Computed values

NbMoNi4Al2 [P4/mmm] was studied in AM05, where its computed band gap equals 0.00 eV. Within PBEsol, Cu2ScGaO4 [P-3m1] is found to have a formation energy of -1.90 eV per atom.